Calculated properties

| Compound | Symmetry | Case | Functional | Remark | Result |
|---|---|---|---|---|---|
| monoclinic AgCa2Si2 | C2/m | - | DFT-r2SCAN | - | average energy of a set of vacancies 1.52 eV |
| NiGa8Sn7F40 | P1 | - | DFT-r2SCAN | the magnetic order is undecided | largest atomic magnetic moment 1.69 Bohr magnetons; μ0M 0.03 T; min(E_non-FM) − EFM 0.0 meV per magnetic atom |
| cubic IrSbTe | P2_13 | neutral vacancy on the tellurium sublattice (V_Te), Te-rich | r²SCAN+rVV10 | - | formation enthalpy 4.36 eV |
| hexagonal TaSc2B6 | P6/mmm | - | r²SCAN+rVV10 | - | ρ 6.51 g/cm3; energy relative to competing phases -24 meV/atom; cohesive energy of the solid 7.04 eV/atom; total density of states (TDOS) at EF 0.17 per eV per atom |
| TlSc15Ta16O64 | C2 | - | DFT-HSE06 | - | calculated band gap 4.89 eV |
| orthorhombic SnCu5Th | Pnma | - | DFT-r2SCAN | - | ρ 10.01 g/cm3; energy relative to competing phases 3 meV/atom; cohesive energy of the solid 4.33 eV/atom; total density of states (TDOS) at EF 0.29 per eV per atom |
| Zn2Mn2Nb2O9 | P-3c1 | - | DFT-HSE06 | - | ΔHf -2.24 eV/atom |
| BaRuGa3 | Pm-3m | (100) surface | RPBE | - | DFT-RPBE adsorption energy E_ads of H -0.289 eV; *CO adsorption energy ΔE from RPBE -1.64 eV; energy of adsorption of H minus that of CO using the Hammer–Hansen–Nørskov revised PBE (RPBE) functional 1.35 eV |
| monoclinic AlNbO4 | C2/m | - | r²SCAN+rVV10, averaged at 300 K | - | average hole effective mass 3.97 mₑ |
| BaRh4As12 | Im-3 | - | r²SCAN+rVV10 | - | net magnetization 0.00 μB per atom |
| rhombohedral Sc15Bi16AcO48 | R3 | - | r²SCANh | - | net magnetization 0.00 μB per atom |
| orthorhombic Ir3Lu2Si5 | Ibam | - | DFT-r2SCAN | - | ΔHf -0.98 eV/atom |